First-principles data

We ran HSE06 on a W interstitial defect (Wᵢ) in monoclinic HfO₂ (No. 14) (net spin 0 μB at charge +4 and 1 μB at charge +3) (remark: the spin is unsure; a lower electronic state was found; an unsure charge correction; the host also self-traps holes; such energies were too low in their lab check) and found that its vertical emission energy if radiative (hole capture at charge +3) is 1.39 eV and its vertical photoionization energy (hole release from charge +4) is 3.35 eV.
When Zn at the Si position (Zn_Si) in 3C-SiC (No. 216) (net spin 1 μB at charge -1 and 0 μB at charge -2) is calculated with HSE06 (remark: such energies were too low in their lab check), the vertical emission energy if radiative (electron capture at charge -1) is 0.49 eV, the vertical photoionization energy (electron release from charge -2) is 1.24 eV, the vertical emission energy if radiative (hole capture at charge -2) is 0.98 eV and the vertical photoionization energy (hole release from charge -1) is 1.73 eV.